Task: estimate the PBE0-D3(BJ) on r2SCAN+rVV10 geometries result for the reaction Si-O + H2O → Si-OH + H-O of one molecule with one Si-O bond in phosphorus-doped oxide (PSG) with 1 P per 8 Si (Si32P4O74 cell) (lowest found in a search over such bonds) (remark: barely checked against measurements; the glass is a bond-switching model; probably about 0.2 eV too low, to judge by coupled cluster on molecules).
Answer: transition-state energy relative to the gas-phase molecule and pristine glass 0.33 eV

Q: What does r²SCAN give for Ti_i diffusion in molybdenum mononitride (MoN) (Pnma) (axes b < c < a) (remark: not checked against measurements; the perfect host can distort, which makes this less sure)?
A: The energy barrier for migration parallel to [100] is 1.75 eV, the E_m (3D) is 2.09 eV and the formation energy of the highest transition state for Ti migration, referenced to bulk Ti is 7.27 eV.

Task: estimate the PBE0-D3(BJ) result for gaseous Cu(acac)(NCMe) (NCMe: acetonitrile, acac: acetylacetonato).
Answer: r_min(Cu–O), centre to ligand 1.944 Å, maximum centre–ligand Cu–O bond distance 1.967 Å, Cu-N internuclear separation (center-ligand) 1.813 Å, intrinsic atomic orbital charge on the central Cu 0.76 e and Bader charge of the central Cu atom 0.78 e

Task: estimate the rev-vdW-DF2 result for SiCl* → Cl* + Si* on Mo(321) (remark: not checked against measurements).
Answer: ΔE_rxn (species adsorbed separately) -1.40 eV

Task: estimate the PBEsol result for (Mg, Ge)-codoped w-AlN with Mg on 8.33% and Ge on 8.33% of cation sites (stress-free, one quasi-random Al40Mg4Ge4N48 cell) (remark: the same calculation in r2SCAN+rVV10 missed its lab check).
Answer: ε∞ (E ⊥ c) 4.69 and high-frequency relative permittivity ε_∞ along c 4.93

Task: estimate the r²SCAN result for the H-C pair (H_i–C_S) in molybdenite (molybdenum disulphide) (P63/mmc) (2H polytype, at the measured lattice, charge -1, C3v symmetry, local vibrational mode: the highest of 5, mainly a stretch of C-H).
Answer: kinetic energy distribution (KED) fraction for the H atom in the defect 0.92, kinetic energy distribution (KED) fraction for the C atom in the defect 0.08 and inclination to the c axis of the motion of the hydrogen atom in the defect 0 deg

Task: estimate the r²SCAN result for an O atom (bonded to 1 In and 2 Ga; 2.95 Å from the defect) at an O vacancy (charge 0; the missing O was bonded to 3 In and 1 Ga; nearest metals Ga at 1.8 Å, In at 2.0 Å, In at 2.3 Å, In at 2.6 Å and Ga at 3.6 Å) in amorphous InGaZnO4 (remark: such values missed their lab check; a learned potential made the glass; it may ionize in a larger cell).
Answer: NQCC C_Q for ¹⁷O 5.69 MHz and η (EFG) 0.50

Q: What does HSE06 ΔSCF on r2SCAN+rVV10 geometries give for a C atom (bonded to 4 C; C-C 1.53 to 1.54 Å) of gaseous 2,2,6,6-tetramethyl-3,5-heptanedione (enol) (Hthd) (isolated molecule)?
A: The C 1s binding energy (referenced to the vacuum level, calibrated to one measured line) is 290.83 eV and the XPS chemical shift of C 1s vs. C bonded to 4 H in CH4(g) is -0.01 eV.

Task: estimate the transition-state theory on rev-vdW-DF2//r2SCAN+rVV10 result for Mo(CO)6 adsorbed on a full inhibitor layer of butyltrihydroxysilane (bound by Si(nBu)(OH)3 + H* → SiC4H11O2* + H2O; 2.8 per nm²) on non-crystalline SiO2 with 4.1 surface OH groups per square nanometer (1.45 nm² cell, gas at 10 Pa) (remark: not checked against measurements; one patch of a glass that a learned potential made; the slab has a lower form; with estimated vibrations).
Answer: log10 of the equilibrium site occupancy (fraction of sites) by the intact molecule at 250 °C, neglecting reactions -7.8

Task: estimate the CCSD(T)//ωB97X-D3(BJ) result for the gas-phase ion-pair formation e⁻ + AlMe2(tBu) → AlMe(tBu)⁺ + CH3⁻ + e⁻ (remark: not checked against measurements).
Answer: thermochemical reaction threshold ΔE(0 K) 9.49 eV

Task: estimate the transition-state theory on HSE06-D3(BJ)//r2SCAN+rVV10 result for the reaction Mo(C6H6)* + H2 → Mo(H2)* + C6H6 (with the co-reactant's H-H bond parted) on amorphous Al2O3 surface with 7.2 OH groups per nm² after chemisorption of Mo(C6H6)2 as Mo(C6H6)* with elimination of C6H6 (1.11 nm² cell, gas at 10 Pa) (remark: not checked against measurements; a higher saddle may lie on the way; a lower path may exist; a spin crossing wasn't calculated; an upper limit; its electronic state is in doubt; one patch of a glass that a learned potential made; the adsorbed product is no minimum; the precursor's own reaction is doubtful; the products lie above the transition state; the slab has a lower form).
Answer: log10 of the net turnover frequency in s⁻¹ at 150 °C, neglecting competing reactions -3.6, log10 of the net turnover frequency in s⁻¹ at 250 °C, neglecting competing reactions -1.7, log10 of the net turnover frequency in s⁻¹ at 350 °C, neglecting competing reactions -0.8 and log10 of the net turnover frequency in s⁻¹ at 450 °C, neglecting competing reactions -0.2

Task: estimate the r2SCAN+rVV10 result for a 5-layer stack of BN in Ab Bc Ab Ca Ac stacking (sites lettered from the bottom, anions in capitals) (remark: not checked against measurements).
Answer: site-averaged electrostatic potential difference φ_2 − φ_1 (layers indexed bottom to top) 139.0 mV, areal density of electrons transferred upward from layer 1 to layer 2 -3.29 ×10¹² cm⁻², site-averaged electrostatic potential difference φ_3 − φ_2 (layers indexed bottom to top) -118.3 mV, areal density of electrons transferred upward from layer 2 to layer 3 3.22 ×10¹² cm⁻², site-averaged electrostatic potential difference φ_4 − φ_3 (layers indexed bottom to top) -123.2 mV and areal density of electrons transferred upward from layer 3 to layer 4 3.23 ×10¹² cm⁻²

Q: What does ωB97M(2)//PBE0-D3(BJ) give for the gas-phase reaction Co(tmeda)Cl2 → Co(CH3N(CH2)CH2CH2N(CH3)CH3)Cl + HCl (tmeda: tetramethylethylenediamine) (remark: not checked against measurements; a ground state's spin is unsure)?
A: The reaction enthalpy Δ_rH at T = 298 K is 258.6 kJ/mol.

Task: estimate the PBEsol at r2SCAN's lattice result for the N-Ge pair (N_i–Ge_Si) in diamond cubic silicon (Fd-3m) (charge 0, Cs symmetry, local vibrational mode: the 2nd highest of 3 found about its light atoms) (remark: further local modes may be missing).
Answer: ω_harm (64-site cell, 1 k-point) 747 cm^-1

Q: What does harmonic transition-state theory on r2SCAN+rVV10//rev-vdW-DF2 give for *SiH2Cl2 → *SiHCl2 + *H on the Si/Ti-terminated Ti5Si3(0001) facet (remark: the same calculation in rev-vdW-DF2 missed its lab check on barriers; the saddle has no imaginary mode on a rigid slab; run without spin, with rev-vdW-DF2's change with spin added; the program warned about an electronic state; it probably has a faster way to split)?
A: The log₁₀ of the surface reaction probability per collision from the gas phase at 300 °C is 0.0.

Task: estimate the r2SCAN ΔSCF on r2SCAN+rVV10 geometries result for an N atom (bonded to 2 H and C, and to Ru of the surface) of intact adsorbed BuNH2 on pristine Ru(0001) (coverage 0.99 per nm²) (remark: its lab check passed, but had no case like this).
Answer: Fermi-referenced N 1s XPS binding energy calibrated to a single measured peak 399.73 eV

Task: estimate the r2SCAN+rVV10 result for an unsupported 6-cation-layer Hf0.5Zr0.5O2 (001) slab cleaved from the monoclinic P21/c phase (Hf and Zr in alternate planes, with 2 × (O replaced by 2 F) on each face per 27 Å² cell) (remark: not checked against measurements).
Answer: relative change in interlayer spacing from the bulk value for cation layers 1 and 2 (layer 1 at the surface, mean of the two faces) 1.1 %, relative change in interlayer spacing from the bulk value for cation layers 2 and 3 (layer 1 at the surface, mean of the two faces) -0.2 % and relative change in interlayer spacing from the bulk value for cation layers 3 and 4 (layer 1 at the surface, mean of the two faces) -0.2 %

Q: What does transition-state theory on r2SCAN+rVV10 give for the reaction H* + H* → H2(g) (recombinative desorption) at the two atoms of the upper terrace's last dimer (Ge-H and Ge-H) on hydrogen-passivated silicon (001) 2×1 surface having SB steps with rebonded edge atoms (4.73 nm² cell) (remark: this method missed its lab check on barriers)?
A: The lg(k/s⁻¹) at 400 °C is -1.2, the lg(k/s⁻¹) at 600 °C is 2.2, the lg(k/s⁻¹) at 800 °C is 4.4 and the lg(k/s⁻¹) at 1000 °C is 5.9.

Q: What does r²SCAN give for Ni4YB (P6/mmm) (remark: not checked against measurements)?
A: The (ρ₀λ)_a, constant mean free path is 24.6 ×10⁻¹⁶ Ω m², the c-axis ρ₀λ figure of merit in the constant-mean-free-path approximation is 9.29 ×10⁻¹⁶ Ω m² and the orientation-averaged ρ₀λ figure of merit in the constant-mean-free-path approximation is 15.9 ×10⁻¹⁶ Ω m².

Task: estimate the HSE06 ΔSCF result for the mean line of the regular Al atoms inside the In0.5Al0.5As in a stack of pseudomorphic In0.5Al0.5As on In0.5Ga0.5As(001) (remark: one small model of the interface; the alloy is an ordered stand-in).
Answer: Al 2p core-level energy below the In0.5Ga0.5As valence band maximum, with one-point calibration to experiment 73.42 eV

Q: What does r²SCAN give for vacancy-assisted Hf migration in nickel monoaluminide (NiAl) (Pm-3m) (on Al's site, paired with a vacancy of Al)?
A: The Q_Bader(Hf), lowest-energy state is 1.55 e, the local magnetic moment on Hf in the most stable configuration is 0.0 Bohr magnetons, the relaxation volume in the lowest-energy state is 1.3 Å3, the d_min(Hf-Ni) in the lowest-energy configuration is 2.51 Å and the d_min(Hf-Al) in the lowest-energy configuration is 2.88 Å.

Q: What does PBE0-D3(BJ)//ωB97X-D3(BJ) give for the gas-phase ion-pair formation e⁻ + tmeda → (CH3)2NCH2CH2⁺ (rearranged) + NMe2⁻ + e⁻ (parent molecule: tetramethylethylenediamine) (remark: not checked against measurements)?
A: The thermochemical reaction threshold ΔE(0 K) is 7.43 eV.

Task: estimate the ωB97M(2)//PBE0-D3(BJ) result for the gas-phase reaction SbCl2(NiPr2) → SbCl2 + NiPr2 (remark: not checked against measurements).
Answer: reaction enthalpy for bond cleavage at 298 K 243.9 kJ/mol

Task: estimate the ωB97M-V/SMD//B3LYP-D4 result for the Si–O bond-breaking reaction of SiH2(SiH3)-OH (a cluster representing silicon) with H3PO4 in water (3 further explicit waters, etchant at 1 mol/L, associative path) (remark: this method missed its lab check; a structure keeps a stray imaginary mode).
Answer: ΔG of the adduct intermediate with respect to the separate reactants at 25 °C 26.6 kJ/mol